Computed values

## trigonal In3NPSb (P3m1)
DFT-PBEsol results
bulk modulus: 62 GPa